Computed values

* Bi₅InMg₆ [P1̄, triclinic]: r²SCAN+rVV10 DOS at the Fermi level 0.31 per eV per atom
* Ir₇Si₆Y₄ [Im3̄m, cubic]: r²SCAN mean Bader basin volume V_Bader of Y 13.1 Å^3, mean Bader basin volume V_Bader of Ir 20.8 Å^3, mean Bader basin volume V_Bader of Si 14.0 Å^3
* Rb2MgHF3 [Immm]: r²SCAN energy above the ground-state hull 16 meV atom⁻¹, E_coh 3.76 eV/atom, crystallographic density D_x 3.69 g/cm3
* AsP₂Se₃Y₆ [C2/m, monoclinic]: r²SCAN first-neighbor distance r(Y–P) 2.78 Å, first-neighbor distance r(Y–As) 2.84 Å, first-neighbor distance r(Y–Se) 2.92 Å
* Cu₃IrMg₂ [R3̄m, rhombohedral]: r²SCAN unscreened Drude plasma energy 4.69 eV, minimum unscreened ħω_p over polarizations 4.37 eV, position of the lowest plasmon resonance 12.10 eV, −Re(ε)/Im(ε) at a wavelength of 633 nm 0.15, solar energy absorption of an opaque layer 37 %, VLT (10 nm film) 20 %
* B₁₀Cs₂Na₂O₁₇ [C2/c, monoclinic]: r²SCAN formation energy from the elements -2.57 eV/atom
* Al₂AsP [I4̄2d, tetragonal]: r²SCAN first-neighbor distance r(Al–P) 2.38 Å, first-neighbor distance r(Al–As) 2.45 Å
* BiF₆LiNi [P4₂nm, tetragonal]: r²SCAN+U shifted to the HSE06 gap n(0) 1.63, high-frequency dielectric constant ε_∞ 2.65, refractive index at 589 nm 1.65, long-wavelength birefringence 0.038, birefringence Δn at 589 nm 0.038, Abbe number 43